With PBE+D3(BJ), we obtain for bismuth oxyselenide [No. 139] (-3% [001] uniaxial strain) a lowest zone-center optical phonon frequency (negative if imaginary) of 45.84 cm⁻¹.

Calculations on ordered AlAs$_{0.5}$Sb$_{0.5}$ [No. 160] (biaxial ε$_{∥}$ = -1.5%, (0001) plane) with LDA (remark: without LO-TO splitting) yield a highest Γ-point phonon frequency of 367 cm⁻¹.